cubic double perovskite Ba2MgReO6; DFT-r2SCAN; Re-projected spin moment magnitude from a calculation with spin-orbit coupling 0.45 μ_B; total spin magnetic moment with spin-orbit coupling 0.97 μB per formula unit
TbOsGa3 [#221]; DFT-r2SCAN; mean atoms-in-molecules (AIM) charge on Tb 1.50 e; mean atoms-in-molecules (AIM) charge on Os -1.33 e; mean atoms-in-molecules (AIM) charge on Ga -0.06 e
TaRhPd [#63]; DFT-r2SCAN (remark: metallic, and in good metals electrons carry most of the heat); Pugh ratio (K/G) 3.99; longitudinal acoustic velocity 4.79 km s⁻¹; transverse wave speed c_T 2.07 km s⁻¹; mean sound speed 2.34 km s⁻¹; Debye temperature θ_D 280 K; minimum lattice thermal conductivity κ_min 0.80 W/m-K
C7H11Cl4N2Sb [#15]; r²SCAN+rVV10; nitrogen 2p occupation number per atom 3.2; centre of gravity of the occupied N 2p states with respect to the top of the valence band -5.79 eV; hydrogen 1s occupation number per atom 0.6; centre of gravity of the occupied H 1s states with respect to the top of the valence band -5.79 eV; antimony 5s occupation number per atom 1.9; centre of gravity of the occupied Sb 5s states with respect to the top of the valence band -7.11 eV
Li2MnGeCl6 [#146]; DFT-HSE06; calculated E_g 4.4 eV
InBr [Cmcm]; r²SCAN+rVV10; enthalpy of formation -0.7 eV/atom [observed: formation enthalpy -0.908 eV/atom (298 K)]
CaTa2Al4 [I4/mmm]; DFT-r2SCAN; mean atoms-in-molecules (AIM) charge on Ca 1.30 e; mean atoms-in-molecules (AIM) charge on Ta -0.22 e; mean atoms-in-molecules (AIM) charge on Al -0.22 e
Mo12PtSi3 [#47]; DFT-r2SCAN; atomic volume 15 Å^3/atom
C16H13IN2S [P-1]; r²SCAN+rVV10; E_hull 195 meV per atom; cohesion energy 5.09 eV/atom; mass per unit volume 1.79 g/cm³; ΔH_f (incl. SOC) -0.008 eV/atom
K2NaEuCl6 [R-3m]; r²SCAN+rVV10; atomic volume 30 Å^3/atom
CsNiMnCl6 [C2]; r²SCAN+U+rVV10; electron band mass 8.20 m0
Rb2YCu3F12 [#5]; DFT-r2SCAN; E_hull 58 meV per atom; cohesion energy 4.20 eV/atom; mass per unit volume 4.02 g/cm³